Si, lattice vacancy next to interstitial hydrogen, charge -1, spin 1, about C3v symmetry, nucleus: Si with 4 Si at 2.36 Å, 3.95 Å from the atom with the most spin, mean of 3 alike by PBEsol on HSE06 geometries (remark: the ground state is unsure) → spin-up minus spin-down electron count in the atom's Voronoi cell 0.025 electrons